We ran r2SCAN on interstitial Mo in amorphous Ge$_2$As$_3$Se$_5$ (charge state q = +4, lowest-energy site per supercell, averaged over supercells) (remark: this method missed its lab check; a learned potential made the glass; charge or spin leaves the guest in some cells; the guest binds to a flaw of the glass in some cells) and found that its separation of the molybdenum atom from its closest neighbor is 2.48 Å.